First-principles data

r2SCAN gives MgNbOsAl (F-43m) a formation energy per atom of -0.38 eV per atom.

r2SCAN predicts that FeNb3S6 (P6322) has a formation energy per atom of -1.20 eV per atom.

r2SCAN predicts that BaMgMo$_2$O$_8$ (P-3m1, no. 164) has a formation energy per atom of -2.61 eV per atom.

r2SCAN gives half-Heusler MnPdTe a formation energy per atom of -0.46 eV per atom.

r2SCAN gives ZrCuGeAs (P4/nmm) a formation energy per atom of -0.66 eV per atom.

In experiments on LuH2 (Fm-3m), the formation enthalpy is -208 kJ/mol. r2SCAN predicts that fluorite-type LuH$_2$ (Fm-3m, no. 225) has a formation energy per atom of -0.76 eV per atom.

Measurements on Ba(N3)2 (P21/m) find a formation enthalpy of -22.2 kJ/mol (298 K). r2SCAN gives Ba(N3)2 (P21/m) a formation energy per atom of -0.23 eV per atom.

r2SCAN gives ScRh$_3$O$_6$ (Cmmm, no. 65) a formation energy per atom of -1.59 eV per atom.

r2SCAN gives calcite-type InBO3 (R-3c) a formation energy per atom of -2.29 eV per atom.

r2SCAN+U gives Fe$_4$O$_5$ (Cmcm, no. 63) a formation energy per atom of -1.54 eV per atom.

r2SCAN gives CsAuF$_6$ (R-3, no. 148) a formation energy per atom of -1.72 eV per atom.

r2SCAN+rVV10 gives TlYTe$_2$ (R-3m, no. 166) a formation energy per atom of -1.24 eV per atom.

r2SCAN+rVV10 gives Fe$_2$SeS (P4mm, no. 99) a formation energy per atom of -0.46 eV per atom.

r2SCAN gives YbFe4P12 (Im-3) a formation energy per atom of -0.51 eV per atom.

r2SCAN gives Li$_2$PtH$_6$ (Fm-3m, no. 225) a formation energy per atom of -0.42 eV per atom.

r2SCAN+U gives MnZrF$_6$ (R-3, no. 148) a formation energy per atom of -3.64 eV per atom.

r2SCAN gives double perovskite LiBa$_2$ReO$_6$ (Fm-3m, no. 225) a formation energy per atom of -2.59 eV per atom.

r2SCAN predicts that NaLuS2 (R-3m) has a formation energy per atom of -2.11 eV per atom.

r2SCAN+rVV10 predicts that Sc$_3$AsTe$_3$ (P6$_3$/m, no. 176) has a formation energy per atom of -1.41 eV per atom.

r2SCAN gives CaAg$_2$O$_4$ (I4$_1$/a, no. 88) a formation energy per atom of -1.11 eV per atom.

r2SCAN+U gives BaVF$_6$ (P-1, no. 2) a formation energy per atom of -3.56 eV per atom.

r2SCAN+rVV10 predicts that Na$_3$Sr$_3$GaAs$_4$ (P6$_3$mc, no. 186) has a formation energy per atom of -1.01 eV per atom.

r2SCAN predicts that γ-ZrH (P42/mmc) has a formation energy per atom of -0.49 eV per atom.

r2SCAN gives Ho$_3$PON$_4$ (I4/mcm, no. 140) a formation energy per atom of -2.10 eV per atom.

r2SCAN predicts that Y$_2$VO$_4$(AsO$_4$) (I-4m2, no. 119) has a formation energy per atom of -2.96 eV per atom.

r2SCAN gives γ-SrRh$_2$As$_2$ a formation energy per atom of -0.89 eV per atom.

r2SCAN+U gives Ba$_2$MnUO$_6$ (Fm-3m, no. 225) a formation energy per atom of -3.12 eV per atom.

r2SCAN predicts that CuAlGeSe$_4$ (I-4, no. 82) has a formation energy per atom of -0.57 eV per atom.

r2SCAN+rVV10 gives ZnCr$_2$Te$_4$ (Fd-3m, no. 227) a formation energy per atom of -0.48 eV per atom.

r2SCAN gives RbY$_3$F$_{10}$ (Fm-3m, no. 225) a formation energy per atom of -4.30 eV per atom.

r2SCAN gives SrHfGe2O7 (C2) a formation energy per atom of -2.68 eV per atom.

r2SCAN+rVV10 predicts that Rb$_2$CuVS$_4$ (Fddd, no. 70) has a formation energy per atom of -1.21 eV per atom.